Simulation summary

At the rev-vdW-DF2 level, the reaction ScCp3* → ScCp2* + (Cp)* on Al/Sc-terminated Al3Sc(111) precovered with 2.5 CH3CH(CH2)CH3 per nm² (2.03 nm² surface supercell) (remark: this method missed its lab check on clean surfaces' barriers; the barrier may be too high, as the path starts above the reactants' lowest state; any barrier to entering the layer is left out; only an estimate, as no saddle converged) shows an energy of the transition state relative to the gas-phase reactant of -0.88 eV.